{"formula": "TbFe4B4", "sg": "P42/n", "xc": "PBE", "lattice constant a [Å]": 6.954, "lattice constant c [Å]": 3.813}